First-principles data

Crystal  System  Theory  Remark  Shortest H_ads–W_surf bond distance [Å]  Largest Δd(Zn-C) on adsorption [Å]  Largest Δd(C-H) on adsorption [Å]
ZnEt2 adsorbed on bare monoclinic WO3(001)  coverage 0.92 per nm², intact  r2SCAN+rVV10  the gap nearly closes, so it's sensitive to the cell and method; at best metastable, as a reacted form is lower in r2SCAN+rVV10  2.30  0.024  0.013